Computed values

Formula	Functional	Remark	Result
Fm-3m ScB12(110) on F-43m AlSb(110)	r2SCAN+rVV10 with HSE06 band edges	this method failed a lab check: a barrier's change between two metals on one substrate	n-SBH 0.58 eV; p-SBH 0.97 eV
Sn(100) on Al2O3(01−12) (corundum structure)	r2SCAN+rVV10 with HSE06 band edges	-	n-SBH 3.95 eV
TiO(001) [C2/m] deposited on BeSe(110) [F-43m]	r2SCAN+rVV10 with HSE06 band edges	this method failed a lab check: a barrier's change between two metals on one substrate	n-SBH 0.94 eV; p-SBH 2.39 eV
amorphous Si0.9Ge0.1O2 on InGaAs2	r2SCAN with hybrid band edges	a learned potential made the glass; this method failed its lab check	barrier height for electrons going from InGaAs2 to Si0.9Ge0.1O2 4.297 eV; barrier height for holes going from InGaAs2 to Si0.9Ge0.1O2 4.426 eV
Sc3CoC4/AlN(0001)	r2SCAN with HSE06 band edges	this method failed its lab check	n-SBH 2.28 eV; p-SBH 3.33 eV
Pd3Sn/Ge(110)	r2SCAN with HSE06 band edges	this method failed its lab check	n-SBH 0.51 eV; p-SBH 0.14 eV
La(111) [Fm-3m] deposited on Sc2Si2O7(110) [C2/m]	r2SCAN+rVV10 with HSE06 band edges	this method failed a lab check: a barrier's change between two metals on one substrate	n-SBH 1.05 eV; p-SBH 5.33 eV
Ti3InN(110) [Pm-3m] deposited on La2SiO5(010) [P2_1/c]	r2SCAN+rVV10 with HSE06 band edges	this method failed a lab check: a barrier's change between two metals on one substrate	n-SBH 1.12 eV; p-SBH 5.12 eV